- hexagonal Os [#194], O bound to a monovacancy, O at a site neighboring 3 Os: PBEsol on rescaled r2SCAN geometries (remark: not checked against measurements) binding energy Eb between the vacancy and the O interstitial (zero-point vibrations omitted, positive if binding is favourable) 3.68 eV, zero-point-corrected vacancy binding energy E_bind of interstitial O (ZPE from r2SCAN, positive when binding is favorable) 3.71 eV
- tetragonal Cu-Al compound CuAl₂ [#140], V_Cu–O complex, O at a site neighboring 4 Al: RPBE on rescaled r2SCAN geometries (remark: not checked against measurements) binding energy Eb between the vacancy and the O interstitial (zero-point vibrations omitted, positive if binding is favourable) 0.10 eV, zero-point-corrected vacancy binding energy E_bind of interstitial O (ZPE from r2SCAN, positive when binding is favorable) 0.10 eV